Within HSEsol, ScAuAg (#107) is found to have a density of states within about 0.4 eV of the Fermi level of 0.280 states/eV per atom.

Sc6Se3Te2O (C2/m) was studied in DFT (PBEsol), where its density of states within about 0.4 eV of the Fermi level equals 0.541 states/eV per atom, its shear modulus (Hill average) equals 39.79 GPa, its Young's modulus (Hill average) equals 102.2 GPa, its highest zone-centre vibration of the computed cell equals 361.8 cm⁻¹, its energy of mixing from Sc2SeTe and Sc2SeO in the R-3m structure equals 86.94 meV/atom and its Poisson's ratio (Hill average) equals 0.285.

ZrReSn₂S₈ (#12) was studied in TM, where its density of states within about 0.4 eV of the Fermi level equals 0.494 states/eV per atom.

Within DFT-LDA, ordered VS₁.₂₅Te₀.₇₅ (#156) is found to have a density of states within about 0.4 eV of the Fermi level of 0.838 states/eV per atom, a spin polarisation near the Fermi level of 34.99 % and a largest spin moment on one atom of 1.089 μB.